Compound & Symmetry & System & Method & Remark & Result \\
\hline
Si2CGe & P3m1 & As_Ge, substituted fraction x = 1/9 & DFT-LDA & - & density of states within about 0.4 eV of the Fermi energy 0.238 states/eV per atom \\
Hf3S5Se & - & As_S (site 1 of 2) in a sheet, with 5% arsenic & DFT-LDA & doubtful & workfunction 6.25 eV \\
Ga2NP(11-20) & P3m1 & 7.0-Å-thick slab & r²SCAN & - & calculated energy gap 1.42 eV \\
CsKH2F4 & I422 & ε_biaxial = -1.5%, strain plane (001) & HSE06@PBE & - & calculated widest DOS gap near the Fermi level EF 8.575 eV; calculated energy gap between occupied and unoccupied states 8.575 eV \\
tetragonal CsHF2(100) & - & 6.1-Å-thick slab & r²SCAN & - & CBM depth below vacuum 0.71 eV \\
MgTe & Fm-3m & v_Mg^×, 54-atom simulation cell, Te-rich chemical potentials & DFT-LDA & doubtful: it includes the strain energy of another functional's geometry & ΔEf 1.19 eV \\
tetragonal BaNi2As2(100) & - & 12.2-Å-thick slab & GGA-PBE & - & workfunction 3.60 eV \\
MgZn2Se3 & P3m1 & - & r²SCAN & - & formation energy from the elements -1.04 eV atom⁻¹ \\
Ga3AsSb2(11-20) & P3m1 & 6.3-Å-thick slab & GGA-PBEsol & - & workfunction 4.74 eV \\
AsSbSe2Te & R3m & two-dimensional crystal, 2 ML & r²SCAN+D3(BJ) & doubtful & CBM depth below vacuum 4.76 eV \\
Ag5CdSn2 & Pmm2 & Hg substituting for Cd, 1 in 4 & BLYP & - & density of states within about 0.4 eV of the Fermi energy 0.272 states/eV per atom \\
Ga4SnO8 & C2/m & Al substituting for Ga (4-fold site), 1 in 8 & r²SCAN+rVV10 & doubtful: it includes the strain energy of another functional's geometry & substitutional energy -2.99 eV \\
BiSbSe2Te & R3m & sheet, 1 layer & PBEsol+D3(BJ) & - & orientationally averaged effective hole mass (harmonic average) 0.411 mₑ \\
PbSnSSe & Pmm2 & Bi_Se, substituted fraction x = 1/8 & GGA-PBE & doubtful & substitutional energy 1.72 eV \\
B1 ScN & - & C_i^×, 54-atom simulation cell & GGA-PBEsol & - & total magnetic moment per cell 0.003 Bohr magnetons; largest local magnetic moment (spin contribution) 0.000 Bohr magnetons \\
As4Sb4Se5STe6 & P-1 & - & PBE+D3(BJ) & - & Se–neighbour distance averaged over the 3 closest atoms 2.770 Å \\